Simulation summary

Q: What does r²SCAN + spin-orbit coupling give for CMn2 [Pbcn]?
A: The orbital moments (spins along a, Mn) is 0.012 μB and the orbital moments (spins along b, Mn) is 0.012 μB.

Task: estimate the r²SCAN + spin-orbit coupling result for La2MgCrO6 [C2/m].
Answer: orbital moments (spins along [−0.30 0 1], Cr) -0.031 μB

Task: estimate the r²SCAN + spin-orbit coupling result for CCr2SiY [Cmcm].
Answer: orbital moments (spins along a, Cr) -0.011 μB and orbital moments (spins along c, Cr) -0.011 μB

Task: estimate the r²SCAN + spin-orbit coupling result for MnNi2Pt8 [C2/m].
Answer: orbital moments (spins along [−0.24 0 1], Mn) 0.032 μB, orbital moments (spins along [−0.24 0 1], Ni) 0.025 μB, orbital moments (spins along b, Mn) 0.035 μB and orbital moments (spins along b, Ni) 0.018 μB

Q: What does r²SCAN + spin-orbit coupling give for ScZrCr4 [I-4m2]?
A: The orbital moments (spins along c, Cr) is -0.019 μB and the orbital moments (spins along a, Cr) is -0.018 μB.

Task: estimate the r²SCAN + spin-orbit coupling result for CoCrLi2O4 [P2/m].
Answer: orbital moments (spins along [0.08 0 1], Cr) -0.022 μB and orbital moments (spins along [401], Cr) -0.020 μB

Task: estimate the r²SCAN + spin-orbit coupling result for Co2Sc2Zr [C2/c].
Answer: orbital moments (spins along [0.20 0 1], Sc) -0.004 μB, orbital moments (spins along [0.20 0 1], Co) 0.029 μB and orbital moments (spins along b, Co) 0.026 μB

Q: What does r²SCAN + spin-orbit coupling give for CoGa2Pt [P4/mmm]?
A: The orbital moments (spins along c, Co) is 0.023 μB, the orbital moments (spins along c, Pt) is 0.010 μB, the orbital moments (spins along c, Ga) is -0.003 μB and the orbital moments (spins along a, Ga) is -0.003 μB.